Computed values

With rMS-RPBEl, we obtain for the (110) facet of Al2CS (space group I-42d) (slab thickness = 7.1 Å) an E_vac − E_CBM of 3.34 eV.
With r2SCAN, we obtain for the (11-20) facet of YZnAsO (space group R-3m) (slab thickness = 3.9 Å) an E_vac − E_CBM of 2.96 eV.
Calculations on the (100) facet of NiSb2O6 (nickel(II) antimonate) (space group P42/mnm) (slab thickness = 7.0 Å) with PBEsol yield an E_vac − E_CBM of 6.37 eV.
Calculations on a film with its surfaces parallel to the (110) planes of PbZrF6 (lead hexafluorozirconate) (thickness of about 9 Å, with substitution of the outermost F by Br) with LDA yield an E_vac − E_CBM of 3.90 eV.
Calculations on the (100) facet of Zn3SSeTe (space group Imm2) (slab thickness = 6.1 Å) with PBEsol yield an E_vac − E_CBM of 3.78 eV.
With r2SCAN, we obtain for the (100) facet of Cs3Ag2Cl3Br2 (space group I4/mmm) (slab thickness = 5.1 Å) an E_vac − E_CBM of 2.30 eV.
With HISS, we obtain for a 2D sheet of Mn2NiO8 (space group P-3) (2-layer-thick film) an E_vac − E_CBM of 7.06 eV.
With LDA, we obtain for the (010) facet of ordered In0.2Al0.8P0.2As0.8 (space group Cm) (slab thickness = 8.1 Å) an E_vac − E_CBM of 4.22 eV.